First-principles data

Calculations on NiCo₃Cr₈S₁₆ in Pmm2, #25 with r²SCAN yield a nickel 3d occupation number per atom of 8.4, a DOS-weighted average of E − E_VBM over occupied Ni 3d states of -2.76 eV, a cobalt 3d occupation number per atom of 7.4, a DOS-weighted average of E − E_VBM over occupied Co 3d states of -2.68 eV, a chromium 3d occupation number per atom of 4.7 and a DOS-weighted average of E − E_VBM over occupied Cr 3d states of -2.40 eV.
Calculations on Na₃Gd(CO₃)₃ in Ama2, #40 with r²SCAN yield a root mean square displacement (RMSD) of Na along the crystallographic a axis at 298 K of 0.135 Å, an rms displacement of Na along the b axis at 298 K of 0.100 Å, an rms displacement of Na along c at 298 K of 0.128 Å, a root mean square displacement (RMSD) of Gd along the crystallographic a axis at 298 K of 0.076 Å, an rms displacement of Gd along the b axis at 298 K of 0.071 Å and an rms displacement of Gd along c at 298 K of 0.078 Å.
With r²SCAN, we obtain for BaIrAl₉ in P6₃/mmc, #194 an electric field gradient V_zz at Ir of -4.61 ×10²¹ V/m² and an Ir quadrupolar asymmetry parameter η_Q of 0.00.
With r2SCAN + SOC, we obtain for Co₅RhPt₆ in Immm, #71 a magnetic anisotropy energy density of 7.19 MJ/m³, a MCA energy of 1.5 meV per magnetic atom, a μ₀H_a of 19 T, a κ (magnetic hardness) of 3.11 and a BH_max limit of 186 kJ/m³.
With r²SCAN, we obtain for IrPtZnGa in Pmmm, #47 an electric field gradient V_zz at Ir of 13.1 ×10²¹ V/m², an Ir quadrupolar asymmetry parameter η_Q of 0.80, a magnitude of e²qQ/h at the Ir site of 258 MHz, an Ir NQR frequency ν_NQR (highest line) of 142 MHz, an electric field gradient V_zz at Pt of 22.0 ×10²¹ V/m² and a Pt quadrupolar asymmetry parameter η_Q of 0.42.
Calculations on SrCaB5O9Cl·H2O in P1 (at 300 K) with r²SCAN yield a cutoff frequency for 50% of the phonon heat transport of 128 cm⁻¹ and a cutoff frequency for 90% of the phonon heat transport of 491 cm⁻¹.
Calculations on Fe₂OsCl₈ in P1̄, #2 with HSE06 yield a magnitude of the largest Fe magnetic moment within atomic spheres of 3.53 μB and a magnitude of the largest Os magnetic moment within atomic spheres of 1.21 μB.
Calculations on Be4Si2O7(OH)2 in Cmc21 with r²SCAN (remark: signs depend on the cell's orientation) yield a Pockels tensor component r42 of 0.21 pm/V.
With r²SCAN, we obtain for the 197Au Mössbauer spectrum of V₆AuSn in Amm2, #38 an Au Mössbauer ΔE_Q of -0.16 mm/s, an electric field gradient V_zz at Au of -1.55 ×10²¹ V/m² and an Au quadrupolar asymmetry parameter η_Q of 0.05.
Calculations on Nb_Hf in rutile HfO₂ with r2SCAN with HSE06 band edges yield a (+/0) donor level above the valence band of 3.79 eV, a (+/0) donor level below the conduction band of 1.84 eV, a (0/−) acceptor level below the conduction band of 1.15 eV and a (−/2−) double acceptor level below the conduction band of 0.58 eV.
Calculations on Y₈Pd₂Au in C2/m, #12 with r²SCAN yield an electric field gradient V_zz at Au of -5.35 ×10²¹ V/m² and an Au quadrupolar asymmetry parameter η_Q of 0.99.
Calculations on F_O in C₆H₆AgNO₃S in P2₁/c, #14 (4e (0.11, 0.5, 0.76), μ_i from equilibrium with the host's decomposition phases) with r2SCAN+rVV10 with HSE06 band edges yield a defect formation energy ΔH_D,q (q = +1, E_F = E_V) of 0.41 eV.